Calculated properties

PtAl2 (Fm-3m), fluorite-type structure, under a constant hydrostatic pressure of 4 GPa, in shear on (001) along [110], other stresses relaxed, stress and strain counted from the hydrostatic state / r2SCAN (remark: past the first instability in r2SCAN) / lowest Christoffel eigenvalue ρv² over all propagation directions at 10.5% shear strain 1.2 GPa / lowest Christoffel eigenvalue ρv² over all propagation directions at 14% shear strain -4.0 GPa / lowest Christoffel eigenvalue ρv² over all propagation directions at 21% shear strain -24.1 GPa / lowest Christoffel eigenvalue ρv² over all propagation directions at 35% shear strain -22.2 GPa